DFT results

r2SCAN gives the 197Au Mössbauer resonance in HfTi<sub>2</sub>AuC in P4/mmm a quadrupole splitting (Au) of 0.25 mm/s, a field gradient Vzz (Au) of 2.33 ×10²¹ V/m² and a field gradient's asymmetry (Au) of 0.00.
r2SCAN gives the 193Ir Mössbauer resonance in Hf<sub>2</sub>Cr<sub>3</sub>Ir in P6<sub>3</sub>/mmc a quadrupole splitting (Ir) of -1.96 mm/s, a field gradient Vzz (Ir) of -12.5 ×10²¹ V/m² and a field gradient's asymmetry (Ir) of 0.36.
r2SCAN gives the 197Au Mössbauer resonance in Ba<sub>2</sub>AuZn<sub>4</sub>Al<sub>3</sub> in P-4m2 a quadrupole splitting (Au) of 3.10 mm/s, a field gradient Vzz (Au) of 29.2 ×10²¹ V/m² and a field gradient's asymmetry (Au) of 0.00.
r2SCAN predicts that the Mössbauer signal from 193Ir nuclei in tetragonal ScRhIrSi2 in I-4m2, No. 119 has a quadrupole splitting (Ir) of 0.46 mm/s, a field gradient Vzz (Ir) of 2.96 ×10²¹ V/m² and a field gradient's asymmetry (Ir) of 0.00.
r2SCAN predicts that the 193Ir Mössbauer resonance in Ni<sub>2</sub>IrGa<sub>3</sub> in P4/mmm has a quadrupole splitting (Ir) of 0.72 mm/s, a field gradient Vzz (Ir) of 4.66 ×10²¹ V/m² and a field gradient's asymmetry (Ir) of 0.00.
r2SCAN predicts that the 197Au Mössbauer resonance in AuSnAs<sub>2</sub> in C2/m has a quadrupole splitting (Au) of -2.30 mm/s, a field gradient Vzz (Au) of -20.6 ×10²¹ V/m² and a field gradient's asymmetry (Au) of 0.57.
r2SCAN predicts that the 193Ir Mössbauer resonance in Sr<sub>6</sub>Ir(CN<sub>2</sub>)<sub>2</sub>N<sub>3</sub> in P2<sub>1</sub>2<sub>1</sub>2 has a quadrupole splitting (Ir) of -10.19 mm/s, a field gradient Vzz (Ir) of -65.9 ×10²¹ V/m² and a field gradient's asymmetry (Ir) of 0.12.
r2SCAN predicts that the 193Ir Mössbauer spectrum of SrRhIr in Imma has a quadrupole splitting (Ir) of -1.93 mm/s, a field gradient Vzz (Ir) of -12.4 ×10²¹ V/m² and a field gradient's asymmetry (Ir) of 0.20.
r2SCAN gives the 193Ir Mössbauer resonance in Zr<sub>2</sub>Ta<sub>3</sub>Ir in P6<sub>3</sub>/mmc a quadrupole splitting (Ir) of -1.13 mm/s, a field gradient Vzz (Ir) of -7.36 ×10²¹ V/m² and a field gradient's asymmetry (Ir) of 0.00.
r2SCAN+rVV10 gives the 197Au Mössbauer resonance in BaAuF in Cmcm a quadrupole splitting (Au) of 2.63 mm/s, a field gradient Vzz (Au) of 23.3 ×10²¹ V/m² and a field gradient's asymmetry (Au) of 0.62.
r2SCAN gives the 193Ir Mössbauer resonance in Rh<sub>2</sub>IrAl<sub>8</sub> in Cm a quadrupole splitting (Ir) of -2.80 mm/s, a field gradient Vzz (Ir) of -15.9 ×10²¹ V/m² and a field gradient's asymmetry (Ir) of 0.95.
r2SCAN gives the 193Ir Mössbauer resonance in MgHfIr<sub>2</sub> in P4/mmm a quadrupole splitting (Ir) of -2.03 mm/s, a field gradient Vzz (Ir) of -13.1 ×10²¹ V/m² and a field gradient's asymmetry (Ir) of 0.00.
r2SCAN predicts that the 197Au Mössbauer resonance in Sr<sub>2</sub>MgAu<sub>2</sub> in P4/mbm has a quadrupole splitting (Au) of 1.80 mm/s, a field gradient Vzz (Au) of 16.3 ×10²¹ V/m² and a field gradient's asymmetry (Au) of 0.51.
r2SCAN predicts that the 193Ir Mössbauer resonance in IrCuAg in P4/nmm has a quadrupole splitting (Ir) of -0.43 mm/s, a field gradient Vzz (Ir) of -2.81 ×10²¹ V/m² and a field gradient's asymmetry (Ir) of 0.00.
r2SCAN gives the 197Au Mössbauer resonance in TiPt<sub>2</sub>Au in P4/mmm a quadrupole splitting (Au) of 1.55 mm/s, a field gradient Vzz (Au) of 14.6 ×10²¹ V/m² and a field gradient's asymmetry (Au) of 0.00.
r2SCAN predicts that the 193Ir Mössbauer resonance in CoIrGe in Pnma has a quadrupole splitting (Ir) of 1.17 mm/s, a field gradient Vzz (Ir) of 7.57 ×10²¹ V/m² and a field gradient's asymmetry (Ir) of 0.09.
r2SCAN gives the 197Au Mössbauer resonance in Mg<sub>2</sub>Pd<sub>9</sub>Au in P4/mmm a quadrupole splitting (Au) of 0.09 mm/s, a field gradient Vzz (Au) of 0.81 ×10²¹ V/m² and a field gradient's asymmetry (Au) of 0.00.
r2SCAN predicts that the 193Ir Mössbauer spectrum of CaIr4Sn6 in I-42m has a quadrupole splitting (Ir) of 1.09 mm/s, a field gradient Vzz (Ir) of 6.37 ×10²¹ V/m² and a field gradient's asymmetry (Ir) of 0.83.
r2SCAN predicts that the 193Ir Mössbauer resonance in CaIr<sub>2</sub>Zn<sub>3</sub> in P6/mmm has a quadrupole splitting (Ir) of -3.17 mm/s, a field gradient Vzz (Ir) of -19.1 ×10²¹ V/m² and a field gradient's asymmetry (Ir) of 0.68.
r2SCAN+rVV10 predicts that the 197Au Mössbauer resonance in LaAuSb<sub>2</sub> in P4/nmm has a quadrupole splitting (Au) of -0.37 mm/s, a field gradient Vzz (Au) of -3.48 ×10²¹ V/m² and a field gradient's asymmetry (Au) of 0.00.
r2SCAN gives the 197Au Mössbauer resonance in NbV<sub>2</sub>Au<sub>2</sub> in I4/mmm a quadrupole splitting (Au) of -1.12 mm/s, a field gradient Vzz (Au) of -10.6 ×10²¹ V/m² and a field gradient's asymmetry (Au) of 0.07.
r2SCAN gives the 197Au Mössbauer spectrum of Pd3Au2Zn2 in C2/m a quadrupole splitting (Au) of 1.24 mm/s, a field gradient Vzz (Au) of 11.7 ×10²¹ V/m² and a field gradient's asymmetry (Au) of 0.13.
r2SCAN predicts that the 197Au Mössbauer resonance in RbAu<sub>4</sub>Ga<sub>4</sub> in I4/m has a quadrupole splitting (Au) of 3.62 mm/s, a field gradient Vzz (Au) of 34.1 ×10²¹ V/m² and a field gradient's asymmetry (Au) of 0.11.
r2SCAN predicts that the 193Ir Mössbauer resonance in LaNiIr<sub>2</sub>Al<sub>4</sub> in R-3m has a quadrupole splitting (Ir) of 0.41 mm/s, a field gradient Vzz (Ir) of 2.66 ×10²¹ V/m² and a field gradient's asymmetry (Ir) of 0.00.